First-principles data

At the DFT-HSE06 level, tantalum mononitride [P-62m, No. 189] shows a density of states within about 0.4 eV of the Fermi level of 0.077 states/eV per atom.